{"formula": "B2AsSb", "sg": "R3m", "case": "+1.6% biaxial strain in the (0001) plane", "xc": "r²SCAN", "lattice parameter along the a axis [Å]": 3.615, "unit cell dimension c [Å]": 17.39, "theoretical density [g/cm³]": 5.524, "average nearest-neighbor distance ⟨dNN⟩ [Å]": 2.137, "distance from arsenic to the closest atom in its first coordination shell [Å]": 2.063, "longest As–neighbour distance in the first coordination sphere [Å]": 2.188}
{"formula": "HfS2Br2", "sg": "P-1", "xc": "HSE06+D3", "calculated Eg [eV]": 2.55}
{"formula": "K4OBrI", "sg": "I4mm", "xc": "GGA-PBEsol", "remark": "without LO-TO splitting", "highest optical phonon frequency at Γ [1/cm]": 282}
{"formula": "2H-tungsten(IV) selenide", "case": "+1.5% biaxial strain in the (0001) plane", "xc": "GW (G₀W₀@HSE06)", "calculated Eg [eV]": 1.44, "experimental value": "unstrained WSe2 (layer-type, P63/mmc): band gap 1.2 eV"}
{"formula": "La2AgMg", "sg": "Amm2", "case": "on the lattice of Sr2AgMg", "xc": "r²SCAN", "remark": "without LO-TO splitting", "highest optical phonon frequency at Γ [1/cm]": 170}
{"formula": "SnGeHfO6", "sg": "P312", "xc": "SOGGA11", "c33 [GPa]": 239.3, "c44 [GPa]": 102.6, "Poisson's ratio (Hill)": 0.273, "vL (polycrystal) [km/s]": 6.420, "aggregate shear-wave velocity VS [km/s]": 3.590, "elastic Debye temperature θD [K]": 528.5}
{"formula": "Ca2ThTe3S", "sg": "Amm2", "xc": "r²SCAN", "theoretical density [g/cm³]": 4.946, "average nearest-neighbor distance ⟨dNN⟩ [Å]": 2.981, "lattice parameter along the a axis [Å]": 4.449, "b [Å]": 12.07, "unit cell dimension c [Å]": 9.095, "average bond length from Te to its 4 closest atoms [Å]": 3.173}
{"formula": "Ga2PbBr6", "sg": "R3", "case": "-4.5% biaxial strain in the (0001) plane, other dimensions held", "xc": "r²SCAN+D3(BJ)", "energy relative to the unstrained structure [meV atom⁻¹]": 14.69, "half-trace of the in-plane stress tensor (compression negative) [GPa]": -1.863}